WReS2Te2 (P-6m2, No. 187); PET-OMAD-S (machine-learned potential) (remark: doubtful: it includes the strain energy of another functional's geometry); formation energy per atom -0.29 eV/atom